DFT results

[PET-OMAD-S (machine-learned potential)] BiF3 [Pnma], -3% biaxial strain in the (001) plane: E_strain = 9.360 meV atom⁻¹, mean biaxial stress (tension positive) = -3.558 GPa
[RPBE+D3] LiKBr₂ [P4/mmm, No. 123] (remark: doubtful: it includes the strain energy of another functional's geometry): ΔEf = -1.72 eV per atom
[PBEsol+D3(BJ)] Cs₂CuBiF₆ [Fm-3m, No. 225]: volume = 17.6 Å³/atom
[PBE+D3(BJ)] AgLiClBr [P3m1, No. 156], +3% biaxial strain in the (10-10) plane (remark: without LO-TO splitting): highest optical phonon frequency at Γ = 309 1/cm